DFT results

DFT-PBEsol gives Mn5 Si1 in Cmmm (at p = 2 GPa) a maximum first-shell bond length around manganese of 2.399 Å and a (V − V0)/V0 of -0.759 %.

DFT (r2SCAN) gives Al1 Mn3 V2 in Cmmm (-0.8% uniaxial deformation along [100]) (remark: doubtful) a maximum first-shell bond length around manganese of 3.043 Å and an average transverse strain of 0.114 %.